According to r2SCAN+rVV10 on rescaled r2SCAN geometries, the point defect S<sub>i</sub> in wolfram (W) (space group Pm-3n, No. 223) (H<sub>2</sub>S/H<sub>2</sub> atmosphere at 1 bar per gas, in the absence of compound formation) (remark: not checked against measurements) has a log10 of the sulfur solubility (atoms per host atom) at 100 °C of -57.8, a log10 of the sulfur solubility (atoms per host atom) at 400 °C of -33.4 and a log10 of the sulfur solubility (atoms per host atom) at 800 °C of -22.0. At the r2SCAN+rVV10 on rescaled r2SCAN geometries level, the point defect S<sub>i</sub> in tungsten monocarbide (WC) (space group P-6m2, No. 187) (S on the C site with the host atom pushed off it, p(S<sub>2</sub>) = 1 bar, assuming no compound formation) (remark: not checked against measurements) shows a log10 of the sulfur solubility (atoms per host atom) at 100 °C of -75.5, a log10 of the sulfur solubility (atoms per host atom) at 400 °C of -44.0 and a log10 of the sulfur solubility (atoms per host atom) at 800 °C of -29.3.